compound & symmetry & system & method & remark & result \\
\hline
HfO6PbSrTi & No. 47 & - & PBEsol & - & formation energy from the elements -2.90 eV atom⁻¹ \\
BiSbSe2Te & No. 160 & - & r²SCAN+rVV10 & - & formation energy from the elements -0.27 eV atom⁻¹ \\
GeSiO4 & P21 & (100) surface, 8.8 Å film & PBE & - & E_vac − E_CBM 4.32 eV \\
TaNbAsP & Imm2 & (010) surface, 6.9 Å film & PBE & - & E_vac − E_F 4.71 eV \\
AgLaOS(100) surface & No. 129 & slab thickness = 16.4 Å & r2SCAN & - & E_vac − E_CBM 2.66 eV \\
Y2GeI2 & R-3m & neutral I interstitial, 35-atom cell, from the pure elements & LDA & doubtful: it includes the strain energy of another functional's geometry & formation energy E_f 1.04 eV \\
thorium scandium arsenide ThSc3As4 & No. 221 & Sc_Th[0], 32-atom supercell & r2SCAN & - & average nearest-neighbor outward relaxation at the defect site -0.097 Å; greatest distance moved by any host atom 0.097 Å \\
In4Sb3As & P-43m & Sn substituting for In, 12.5% Sn & rev-vdW-DF2 & - & computed occupied-unoccupied gap 0.000 eV \\